Computed values

r2SCAN+rVV10//rev-vdW-DF2 predicts that MoOCl4* → MoCl4* + O* on Si-terminated Mo3Si(110) with 8.9 Si/nm² preadsorbed (1.35 nm² cell) (remark: the same calculation in rev-vdW-DF2 missed its lab check on clean surfaces' barriers; an adsorbed state may be short-lived; it may split as it lands; the surface itself rearranges; only an estimate, as no saddle converged) has a transition-state energy relative to the adsorbed reactant of 1.54 eV. PBEsol on HSE06 geometries predicts that Be on Si's site next to Ga on Si's site in 4H-SiC (P63mc) (4H polytype, charge 0, spin 1/2, on the hexagonal site of Si and the hexagonal site of Si, about C1 symmetry, nucleus: Si with 4 C at 1.85 to 1.91 Å, 1.85 Å from the atom with the most spin) (remark: not fully relaxed; probably depends on the cell's size) has a ∫(ρ↑ − ρ↓) dV over the atom's Voronoi cell of 0.004 electrons. LAK on r2SCAN geometries predicts that an O atom (bonded to 3 In; 3.96 Å from the defect) at an O vacancy (charge +2; the missing O was bonded to 4 In; nearest metals In at 2.2 Å, In at 2.2 Å, In at 2.4 Å, In at 2.4 Å and In at 3.0 Å) in amorphous In-Zn oxide (In:Zn = 5:1) (remark: such values missed their lab check; a learned potential made the glass) has a nuclear quadrupole coupling constant C_Q of ¹⁷O of 5.45 MHz. HISS predicts that substitutional N on the O site in HfZrO4 (Pc, No. 7) (on the O site with 2 Hf + 1 Zr neighbours at a mean 2.11 Å, net spin 1 μB at charge +2 and 0 μB at charge +1, in a metastable form at charge +2) (remark: the host also self-traps holes; such barriers missed their lab check, and real ones can be far lower) has a classical thermal barrier for hole capture from the 1D configuration-coordinate model, starting charge state +1 of 0.11 eV and a Marcus activation energy for hole capture by the defect in charge state +1 of 0.08 eV. r2SCAN+rVV10 gives wurtzite Zn0.67Mg0.33O with Ti on 4.17% of the cation sites and compensating vacancies on 4.17% of the cation sites (stress-free, one quasi-random Zn28Mg16Ti2O48 cell, lowest unconstrained path found for polarization reversal in 48 formula units) a volume per cation at the transition state of 22.61 Å^3, a c/a (TS) of 1.359 and a computed E_gap (at the transition state) of 2.33 eV. HSE06 ΔSCF predicts that a Ga atom (bonded to 1 H at 1.86 Å and 4 N at 1.97 to 2.02 Å; bonded to the added H; 5.8 Å into the Al0.25Ga0.75N from the interface at the metal face (0001) of Al0.25Ga0.75N) at interstitial H (charge -1; 5.1 Å into the Al0.25Ga0.75N from the interface at the metal face (0001) of Al0.25Ga0.75N) in a stack of Al0.25Ga0.75N/Si3N4 heterostructure formed on the polar surfaces of Al0.25Ga0.75N (remark: atoms' shifts narrowly missed their lab check; one small model of the interface) has a shift in the gallium 2p core-electron binding energy from its mean inside the pristine Al0.25Ga0.75N of -0.70 eV. r2SCAN+rVV10 gives isolated Ca atom on substrate-free 1H-MoSe2 single layer with two side-by-side through-thickness Se divacancies (remark: this method missed its lab check) a binding energy at the most stable site, relative to the free atom (positive = bound) of 4.77 eV, a relative energy of the permeation transition state (reference: isolated atom) of -3.53 eV, an E_f at the lowest-energy site (μ_Ca = bulk Ca) of -2.53 eV, a saddle-point energy for Ca permeation through the sheet, relative to bulk Ca of -1.30 eV, a most favourable site energy, adatom on the perfect sheet taken as zero of -3.34 eV and an energy difference between the penetration transition state and an adatom on the pristine sheet, positive if the transition state is higher of -2.11 eV. DFT-r2SCAN predicts that a vacancy–In defect pair (V_O–In_Sn) in tetragonal SnO (charge -1, atom: O with 3 Sn at 2.17 to 2.19 Å and 1 In at 2.38 Å, 2.4 Å from the defect) (remark: the vacancy's electrons may be shared out unevenly) has a net Bader charge on O in the ground state of -1.31 e and a change in O Bader charge relative to the perfect crystal of 0.01 e.